Formula, Functional, Bulk modulus B [GPa], experiment
2H-tungsten disulfide, r2SCAN+D4, 58, bulk modulus 61 GPa